| formula | space group | functional | μ_orb of the most magnetic atom (r2SCAN) [Bohr magnetons] |
|---|---|---|---|
| HfMn₅Ni | #107 | r2SCAN with spin-orbit coupling in second variation | 0.006 |